Calculations on a 2D slab of Ba2 Ge1 S4 Sn1 with PBE (remark: doubtful) yield an EA of 2.20 eV.
With PBE+U, we obtain for Ag1 F3 Fe1 [#62] a formation energy from the elements of -2.03 eV per atom.